{"compound": "interstitial Ag in amorphous Al₃O₃N", "system": "total charge -1, EF halfway between the band edges, sample mean over cells with the metal at each cell's lowest-energy site", "method": "HSE06 on r2SCAN geometries", "remark": "not checked against measurements; a learned potential made the glass", "solution energy relative to a free silver atom [eV]": 1.61}
{"compound": "H_i defect in amorphous In-Ga-Sn oxide, cation ratio In:Ga:Sn = 4:1:1", "system": "mean over samples", "method": "DD-PBE0 + transition-state theory with r2SCAN prefactors", "remark": "a learned potential made the glass; the activation energy is too high, to judge by measurements on In-Ga-Zn oxides", "trap-limited defect diffusivity at 100 °C as log10(D in cm²/s), EF at the CBM, trapping in charge state -1": -19.6, "trap-limited defect diffusivity at 200 °C as log10(D in cm²/s), EF at the CBM, trapping in charge state -1": -15.8, "trap-limited defect diffusivity at 300 °C as log10(D in cm²/s), EF at the CBM, trapping in charge state -1": -13.2, "trap-limited defect diffusivity at 400 °C as log10(D in cm²/s), EF at the CBM, trapping in charge state -1": -11.5}
{"compound": "Bi/Sc co-doped CaTiO₃ perovskite (2 Bi replacing Ca and 2 Sc replacing Ti per 8 f.u.)", "system": "space group P1, single quasi-random configuration, relaxed stress-free cell", "method": "LDA", "remark": "not checked against measurements", "calculated band gap [eV]": 1.89}
{"compound": "monoclinic ZrO₂", "system": "complex formed by Y on the Zr site and La on the Zr site (Y_Zr–La_Zr), most stable configuration of each charge state", "method": "HSE06", "remark": "the pair may not be bound; not checked against measurements", "P_min (q = -2, EF at VBM), lowest principal value of the elastic dipole tensor Pij (P > 0 for expansion) [eV]": 19.7, "second-largest principal value of the elastic dipole tensor Pij at q = -2 with the Fermi level at the valence band edge (positive sign for expansion) [eV]": 28.9, "highest elastic dipole principal value for the defect with charge -2, Fermi level at the top of the valence band (expansion positive) [eV]": 34.3}
{"compound": "amorphous Ga-Zn mixed oxide with a molar Ga-to-Zn ratio of 1:1", "system": "Ga atom (neighbours O at 1.81, 1.83, 1.85 and 1.87 Å; nearest metal Zn at 3.17 Å; 2.56 Å from the defect) at interstitial H (charge +1; as a hydroxyl; nearest metals Ga at 2.4 Å, Zn at 2.5 Å, Ga at 2.6 Å, Zn at 3.1 Å and Zn at 3.1 Å)", "method": "HSE06 on r2SCAN geometries", "remark": "such values missed their lab check; a learned potential made the glass; includes a lasting rearrangement of the glass", "⁷¹Ga quadrupolar coupling constant C_Q [MHz]": -14.1, "η (EFG)": 0.72}
{"compound": "amorphous In-Ga-Zn oxide (In:Ga:Zn = 3:2:1)", "system": "Zn atom (bonded to 5 O; 3.85 Å from the defect) at an O vacancy holding two H (charge +2; as one H on metal and a hydroxyl; the missing O was bonded to 2 In and 1 Ga; nearest metals In at 2.0 Å, In at 2.1 Å, Ga at 2.8 Å, Ga at 3.0 Å and Ga at 3.4 Å)", "method": "LAK on r2SCAN geometries", "remark": "such values missed their lab check; a learned potential made the glass", "⁶⁷Zn quadrupole coupling C_Q (eQV_zz/h) [MHz]": 21.9}
{"compound": "4H-SiC", "system": "complex formed by H at an interstitial site and the C self-interstitial (Hᵢ–Cᵢ), total spin moment of 0 μB in the +1 charge state and 1 μB in the 0 charge state", "method": "DD-r2SCAN", "remark": "such values missed their lab check", "emission FWHM at 0 K for electron capture in charge state +1 [eV]": 0.49, "free-to-bound emission linewidth at 0 K (hole capture in charge state 0) [eV]": 0.47}
{"compound": "bismuth in place of an ruthenium atom in amorphous Ru₅₀Ta₅₀", "system": "unweighted average over sites", "method": "PBEsol on r2SCAN geometries", "remark": "the same calculation in r2SCAN missed its lab check; a learned potential made the glass; some hops differ from the host atom's; only 1 site gave a value; sites were chosen for an easy hop of the host's atom", "relative activation energy for vacancy hopping vs Ru (barrier difference less binding) [eV]": -1.03}
{"compound": "perovskite phase of NaTaO₃", "system": "(110) film, biaxial ε∥ = -2%, SG Pnma, pc axes a ≤ b, monodomain, 0 K, const. strain", "method": "PBEsol", "remark": "the same calculation in r2SCAN+rVV10 missed its lab check; the soft mode is very sensitive to the pseudopotentials", "effective dielectric constant perpendicular to the film plane over a ±1 MV/cm field range": 168, "induced OOP polarization at a bias field of 1 MV/cm [μC cm⁻²]": 14.80, "capacitive energy density at 1 MV/cm (E ⊥ film plane) [J/cm³]": 6.45}
{"compound": "(V_N + 2F) defect near the interface of Si₃N₄ on the polar surfaces of Al₀.₂₅Ga₀.₇₅N", "system": "in Al₀.₂₅Ga₀.₇₅N, 1.4 Å from the metal-polar Al₀.₂₅Ga₀.₇₅N(0001)/Si₃N₄ interface (no. 1)", "method": "TASK", "remark": "one site in one model; the same calculation in HSE06 missed its lab check", "+1/-1 trap level above the Al₀.₂₅Ga₀.₇₅N valence band edge [eV]": 2.91}
{"compound": "α-quartz SiO2", "space_group": "P3221", "system": "B on Si's site next to Hf on Si's site, in its lowest form at each charge", "method": "HSE06", "remark": "the supercell may bias an open shell's anisotropy; not checked against measurements", "thermodynamic transition level ε(0/-1) relative to the valence band maximum at a hydrostatic volumetric strain of -1.5% [eV]": 2.047, "thermodynamic transition level ε(0/-1) relative to the valence band maximum at a hydrostatic volumetric strain of +1.5% [eV]": 2.033, "(0/-1) charge transition level above the VBM at -2% biaxial strain in the (001) plane [eV]": 2.103, "CTL (0/-1) from the valence band edge at -1% strain, [100] uniaxial loading, most favourable orientation [eV]": 2.054, "CTL (0/-1) from the valence band edge at +1% strain, [100] uniaxial loading, most favourable orientation [eV]": 2.011}
{"compound": "the reaction Si2H6* → 2 SiH3* on Ru(10-15) precovered with 8.9 O per nm²", "system": "1.35 nm² cell", "method": "r2SCAN+rVV10//rev-vdW-DF2", "remark": "the same calculation in rev-vdW-DF2 missed its lab check on clean surfaces' barriers; the layer rearranges into a higher form than its reference, and a lower one may exist; the search may have missed a lower arrangement of the layer", "activation energy of the reverse reaction from the separately adsorbed products [eV]": 3.68, "transition-state energy referenced to the vapour-phase reactant [eV]": -0.89}
{"compound": "CaF₂(111) slab", "system": "reaction Ca(HCOO)2* → Ca vacancy + Ca(HCOO)2(g) at a top Ca atom (originally bonded to 7 F), cell area 1.52 nm²", "method": "ωB97M-V//r2SCAN+rVV10", "remark": "not checked against measurements", "energy cost of releasing the etch product from the surface into the gas phase [eV]": 5.54}
{"compound": "one Cd atom on free-standing monolayer h-BN with a four-atom hole (one N and its three neighbours) whose 6 rim atoms each carry one H", "system": "where it lands", "method": "r2SCAN+rVV10", "d_min(Cd–H) [Å]": 3.18}
{"compound": "hexagonal La₂O₃", "space_group": "P3̄m1, No. 164", "system": "Fe on the La site (Fe_La), charge +1, spin 3, about Cs symmetry, nucleus: O with 1 Fe at 1.90 Å and 3 La at 2.49 to 2.67 Å, 1.9 Å from the atom with the most spin, mean of 2 alike", "method": "PBEsol on HSE06 geometries", "remark": "not a gapped ground state in this method", "isotropic hyperfine interaction with the oxygen-17 nucleus [MHz]": -6.83, "¹⁷O dipolar hyperfine coupling T (A∥ = a_iso + 2T) [MHz]": 1.25, "site spin magnetisation (Voronoi-cell integration) [electrons]": 0.301}
{"compound": "regular O atom (as a self-trapping site) near the interface of amorphous Al2O3 on amorphous InGaZn4O7", "system": "2.5 Å into the amorphous InGaZn4O7 from interface 2, at a site bonded to 3 In, Fermi level at the VBM of amorphous InGaZn4O7", "method": "HSE06", "remark": "one site in one model; not checked against measurements", "ΔEf for charge 0 relative to the neutral site as built [eV]": 0.00}
{"compound": "Si(100)-2×1 saturated with one NH₂ and one H per dimer (NH₂ groups aligned on one side of the row)", "system": "band of the scissor of NH2 bonded to Si (3 modes per cell) at the reacting site before the step N-H* + SiMe3(NMe2) → N-SiMe3* + HNMe2, simulation cell of 1.2 nm²", "method": "r2SCAN+rVV10", "remark": "not checked against measurements", "infrared band strength per cell for out-of-plane polarisation [km/mol]": 30}
{"compound": "Hf(CH₃O)(ads) → Hf(ads) + CH₃O(ads) on HfSi(210) (b < c < a), Si termination", "method": "r2SCAN+rVV10//rev-vdW-DF2", "remark": "the same calculation in rev-vdW-DF2 missed its lab check; the saddle has no imaginary mode on a rigid slab", "transition-state energy relative to the adsorbed reactant [eV]": 1.58}
{"compound": "dissociation of Si₃H₈* into SiH₃SiH₂SiH₂* and H* on the Si-terminated NbSi₂(101̄2) surface precovered with 13.7 Si atoms/nm²", "system": "A = 1.53 nm²", "method": "harmonic transition-state theory on RPBE//rev-vdW-DF2", "remark": "the layer has a lower arrangement that the search missed", "log₁₀(k_−1/s⁻¹), reverse step, per site with θ = 1 for each reacting adsorbate, T = 300 °C": -1.7, "reactive sticking coefficient at 300 °C (log10)": -14.4}
{"compound": "Si₀.₅Ge₀.₅(100)-2×1 with one H saturating the dangling bond of each dimer atom", "system": "etch step (*Si)SiH3 + *Ge-H → *Si-*Ge + SiH4(g) (SiH4 leaving, with a neighbour's H; once the site has reacted with 2 H2), initial-state bond distances at the Si site: 1.48, 1.49 and 1.49 Å to H, 2.35 Å to another Si, with the 2.35 Å bond breaking, surface cell of 1.22 nm²", "method": "RPBE//r2SCAN+rVV10", "remark": "r2SCAN+rVV10 missed its lab check on desorption; a better way to the gas may need less; may include the relief of strain in an etched pit; one random arrangement of the alloy", "energy required to desorb the volatile reaction product [eV]": -0.48}
{"compound": "amorphous In-Zn mixed oxide with a molar In-to-Zn ratio of 2:1", "system": "Zn atom (neighbours O at 1.97, 1.97, 1.99 and 2.04 Å; nearest metal In at 2.93 Å), non-defective cell, melt-quench realization 8", "method": "HSE06 ΔSCF on r2SCAN geometries", "remark": "not checked against measurements; a learned potential made the glass", "ΔBE(Zn 2p) relative to the Zn mean in the defect-free film [eV]": 0.28}
{"compound": "In-Ga-Zn oxide (amorphous, 3:1:1 metal atomic ratio)", "system": "O atom (bonded to 1 In, 1 Ga and 1 Zn; 2.82 Å from the defect) at interstitial H (charge +1; as a hydroxyl; nearest metals Zn at 2.4 Å, In at 2.6 Å, In at 2.7 Å, In at 2.8 Å and In at 3.4 Å)", "method": "HSE06 on r2SCAN geometries", "remark": "such values missed their lab check; a learned potential made the glass", "oxygen-17 quadrupolar coupling C_Q [MHz]": 5.43}
{"compound": "F/NH-terminated β-Si₃N₄(0001) (6.0 F/nm², 6.0 NH/nm²)", "system": "etch step (*N)SiF3 + HCl(g) → *NH + SiClF3(g) (HCl breaking the last Si-N back bond; once the site has reacted with 2 HF), in-plane cell area of 1.50 nm²", "method": "HSE06-D3(BJ)//r2SCAN+rVV10 with a ωB97M-V cluster correction", "remark": "r2SCAN+rVV10 missed its lab check on barriers", "activation barrier relative to the adsorbed reactants [eV]": 1.51, "relative TS energy (separated reactants = 0) [eV]": 1.22, "E(TS) − E(adsorbed products) [eV]": 1.76}
{"compound": "HCHO adsorbed on CO-precovered Ir(111) with 7.8 CO per nm²", "system": "A = 1.03 nm²", "method": "optB88-vdW//rev-vdW-DF2", "remark": "the same calculation in rev-vdW-DF2 missed its lab check on clean surfaces; the layer rearranges into a higher form than its reference, and a lower one may exist; an adsorbed state may be short-lived", "adsorption energy penalty vs. the clean surface (positive = weaker binding) [eV]": 0.36}